1. Ca$_{2}$BO$_{3}$F in No. 167: AM05 bulk modulus 56 GPa